Calculated properties

| Formula | Space group | System | Theory | Remark | Result |
|---|---|---|---|---|---|
| SrCrF₆ | R3̄m | - | vdW-DF2 | doubtful: it includes the strain energy of another functional's geometry | formation energy -3.38 eV atom⁻¹ |
| (101̄0)-oriented ZrTi₅ surface | P6̄2m | 17.7 Å film | r2SCAN+rVV10 | - | work function 3.31 eV |
| (110)-oriented InAlBP₃ surface | Pmn2₁ | 10.5 Å film | vdW-DF3-opt2 | - | electron affinity χ 4.50 eV |
| (010)-oriented Ca₃Pt₄Si₂ surface | C2/m | 6.4 Å film | PBEsol | - | surface energy 1.22 J/m2 |